As measured, Sb2Te3 (R-3m) has a density of 6.5 g/cm³ (300 K). At the r2SCAN+D3(BJ) level, diantimony tritelluride (C2/m, monoclinic) shows a lattice constant a of 15.41 Å, a lattice constant b of 4.243 Å, a lattice constant c of 10.17 Å, a density of 6.281 g/cm³, a mean distance to the nearest neighbour of 2.852 Å and a β of the conventional cell of 95.50 °. According to r2SCAN, potassium hexabromoselenate(IV) (Fm-3m, cubic) (remark: doubtful) has a hole mass (harmonic mean over directions) of 1.074 m_e. According to PET-OMat-S (machine-learned potential), Mg2Cd2SSeTe2 (Pmm2, orthorhombic) (+1% biaxial strain in the (001) plane, other dimensions held) has an energy relative to the unstrained cell of 1.666 meV/atom and a mean in-plane stress, positive in tension of 0.854 GPa. At the PBE level, Cd3ZnSe4 (P3m1) shows a lowest optical phonon at the zone centre (negative if imaginary) of 26.50 cm⁻¹.